Calculated properties

[DFT (r2SCAN)] Y2Ge2O7 (P43212): bulk modulus = 147 GPa